According to r2SCAN+rVV10, Cl1 F5 (I4) has a density of 2.76 g/cm³, an energy above competing phases of -198 meV/atom and a cohesive energy of 1.68 eV/atom.